DFT results

DFT (PBEsol) run on wurtzite AlSb (P63mc) finished: density = 4.212 g/cm3, avg. NN distance rNN = 2.668 Å, a = 4.349 Å, c-axis length = 7.160 Å, shortest interatomic distance involving Al = 2.668 Å; vs measured: AlSb (F-43m): density = 4.28 g/cm³
DFT (PBEsol) run on Ti4GaSiC2 (P-6m2), on the lattice of Ti4CdSiC2 finished: electronic density of states near the Fermi level (within about 0.2 eV) = 0.392 states/eV per atom
BLYP run on orthorhombic CoGa4IrSc2 (Amm2), biaxially strained by +1% in the (001) plane finished: computed energy band gap = 0.0 eV
DFT (PBEsol) run on LaGaB2O6 (R-3) finished: volume per atom = 11 Å^3/atom